Calculated properties

Task: estimate the r2SCAN result for HfRh2Fe (P4/mmm) (remark: not the ground state).
Answer: mass density 12.11 g/cc, average nearest-neighbor distance ⟨d$_{NN}$⟩ 2.716 Å, cell length a 4.147 Å, length of lattice vector c 3.509 Å and mean distance d$_{avg}$ of the 12 nearest atoms from the Fe site 2.789 Å

Q: What does HSE06 give for monoclinic KNa$_{2}$TlBr$_{4}$ (P2/m, No. 10)?
A: The mass density is 3.936 g/cc, the average nearest-neighbor distance ⟨d$_{NN}$⟩ is 3.113 Å, the cell length a is 7.725 Å, the b-axis lattice constant is 4.460 Å, the length of lattice vector c is 7.890 Å and the conventional unit cell angle β is 109.0 °.

Q: What does PBEsol give for monoclinic BaCd$_{2}$C$_{3}$N$_{6}$ (C2/m, No. 12)?
A: The mass density is 4.500 g/cc, the average nearest-neighbor distance ⟨d$_{NN}$⟩ is 1.549 Å, the cell length a is 6.448 Å, the b-axis lattice constant is 11.19 Å, the length of lattice vector c is 5.413 Å and the conventional unit cell angle β is 114.3 °.

Task: estimate the r2SCAN result for monoclinic sodium antimonite (NaSbO$_{2}$) (C2/c, No. 15).
Answer: mass density 4.798 g/cc, average nearest-neighbor distance ⟨d$_{NN}$⟩ 2.057 Å, cell length a 7.514 Å, b-axis lattice constant 7.530 Å, length of lattice vector c 5.543 Å and conventional unit cell angle β 128.7 °

Task: estimate the HSE06 result for RbLiSeO4 (F-43m).
Answer: mass density 2.952 g/cc, average nearest-neighbor distance ⟨d$_{NN}$⟩ 1.915 Å, cell length a 8.091 Å and mean distance d$_{avg}$ of the 16 nearest atoms from the Rb site 3.409 Å

Task: estimate the r2SCAN result for HfNbFe (Imma).
Answer: mass density 10.94 g/cc, average nearest-neighbor distance ⟨d$_{NN}$⟩ 2.624 Å, cell length a 5.357 Å, b-axis lattice constant 5.498 Å, length of lattice vector c 6.744 Å and mean distance d$_{avg}$ of the 16 nearest atoms from the Hf site 3.093 Å

Task: estimate the HSE06 result for tetragonal Ge$_{2}$CSi$_{5}$ (I-4, No. 82).
Answer: mass density 3.516 g/cc, average nearest-neighbor distance ⟨d$_{NN}$⟩ 2.103 Å, cell length a 5.223 Å, length of lattice vector c 10.31 Å, average nearest-neighbor distance around Ge (CN = 4) 2.402 Å and average nearest-neighbor distance around C (CN = 4) 1.940 Å

Q: What does r2SCAN give for rhombohedral Al$_{7}$N$_{2}$P$_{5}$ (R3m, No. 160)?
A: The mass density is 2.526 g/cc, the average nearest-neighbor distance ⟨d$_{NN}$⟩ is 2.169 Å, the cell length a is 3.659 Å and the average distance from the Al site to its first coordination shell is 2.245 Å.